Simulation summary

According to DFT (PBEsol), Pt6AuAs in Fm-3m (remark: without LO-TO splitting) has a maximum zone-center phonon frequency (no LO-TO splitting) of 193 cm^-1.
According to r2SCAN meta-GGA, Sn7C in No. 215 (+3% [001]/[110] shear strain) (remark: without LO-TO splitting) has a maximum zone-center phonon frequency (no LO-TO splitting) of 437 cm^-1.
According to r2SCAN meta-GGA, L12 AgCu3 in No. 221 (using the PdCu3 cell parameters) (remark: without LO-TO splitting) has a maximum zone-center phonon frequency (no LO-TO splitting) of 249 cm^-1.
According to DFT (PBEsol), InBPAs in No. 25 (remark: without LO-TO splitting) has a maximum zone-center phonon frequency (no LO-TO splitting) of 785 cm^-1.
According to r2SCAN meta-GGA, TiTaCo2Ge2 in No. 99 (using the TiTaV2Ge2 cell parameters) (remark: without LO-TO splitting) has a maximum zone-center phonon frequency (no LO-TO splitting) of 271 cm^-1.
According to DFT-LDA, rock-salt scandium monoselenide (-1% (001) biaxial strain) (remark: without LO-TO splitting) has a maximum zone-center phonon frequency (no LO-TO splitting) of 273 cm^-1.
At the PET-OMat-S (machine-learned potential) level, CoIn4 in No. 221 (remark: without LO-TO splitting) shows a maximum zone-center phonon frequency (no LO-TO splitting) of 270 cm^-1.
At the DFT (PBEsol) level, CuAl5 in No. 47 (remark: without LO-TO splitting) shows a maximum zone-center phonon frequency (no LO-TO splitting) of 331 cm^-1.
According to PET-OMAD-S (machine-learned potential), Mg3Ga in No. 221 (remark: without LO-TO splitting) has a maximum zone-center phonon frequency (no LO-TO splitting) of 267 cm^-1.
At the DFT (PBEsol) level, InAl2N3 in No. 156 (+0.75% (10-10) biaxial strain) (remark: without LO-TO splitting) shows a maximum zone-center phonon frequency (no LO-TO splitting) of 806 cm^-1.
At the DFT (PBEsol) level, V2CuS4 in No. 44 (under an applied pressure of 20 GPa) (remark: without LO-TO splitting) shows a maximum zone-center phonon frequency (no LO-TO splitting) of 520 cm^-1.
According to DFT (PBEsol), LaTaAsO in No. 129 (using the LaTaPO cell parameters) (remark: without LO-TO splitting) has a maximum zone-center phonon frequency (no LO-TO splitting) of 456 cm^-1.
At the r2SCAN meta-GGA level, MgY2SiN4 in No. 121 (remark: without LO-TO splitting) shows a maximum zone-center phonon frequency (no LO-TO splitting) of 748 cm^-1.
At the HISS level, MgAg2SiS4 in No. 82 (remark: without LO-TO splitting) shows a maximum zone-center phonon frequency (no LO-TO splitting) of 524 cm^-1.
According to r²SCAN+D3(BJ), MoSnS2Se2 in P-6m2 (remark: without LO-TO splitting) has a maximum zone-center phonon frequency (no LO-TO splitting) of 415 cm^-1.
At the PET-MAD-S 1.6 (machine-learned potential) level, Cs2SeF2Cl4 in I4/mmm (+1.5% uniaxial strain along [110]) (remark: without LO-TO splitting) shows a maximum zone-center phonon frequency (no LO-TO splitting) of 434 cm^-1.